r2SCAN+rVV10 predicts that PtSi$_2$As$_4$ (P$\bar{1}$, No. 2) has a calculated bandgap energy of 0.82 eV. HSE06 predicts that Cs$_5$InTe$_4$ (P$\bar{4}$2m, No. 111) has a calculated bandgap energy of 1.87 eV. AFQMC on cohesion (against r2SCAN+rVV10) gives CuMg$_2$AlTe$_4$ (I$\bar{4}$2m, No. 121) an AFQMC correction to the cohesive energy of -0.15 eV/atom. PBEsol gives Ti$_3$Mn$_5$Al (P6$_3$/mcm, No. 193) a net magnetic moment μ of 0.00 μB per atom. PBEsol+DMFT at 600 K with J = 0.4 eV and a fixed double counting gives NbFeB$_2$ (Pnma, No. 62) (j: 0.4, double counting: fixed, bands: pbesol, kelvin: 600) a smaller of the magnetic-ion shares of the valence and conduction band edge states in DMFT, taken as 0 when no gap exists or a wide band sets it of 0.00 %. r²SCAN gives Co$_2$Be$_9$Ge (P$\bar{4}$m2, No. 115) a G of 158 GPa and a tensile modulus of 356 GPa. r2SCAN+rVV10 gives GeV2S5 (R-3m) (remark: the magnetic order is undecided) a net magnetic moment μ of 0.50 μB per atom. r²SCAN gives Tl2MoSe4 (Pma2) a net magnetic moment μ of 0.00 μB per atom. PBEsol gives Ti4NbAl (P3m1) a V/N of 16.2 Å³ per atom. PBEsol predicts that Ti$_3$OsIr (P4mm, No. 99) has a B$_0$ of 220 GPa. r²SCAN gives MgTaO$_3$ (Pnma, No. 62) a V/N of 11.0 Å³ per atom. r²SCAN predicts that AlVO$_4$ (P2/c, No. 13) has a net magnetic moment μ of 0.00 μB per atom.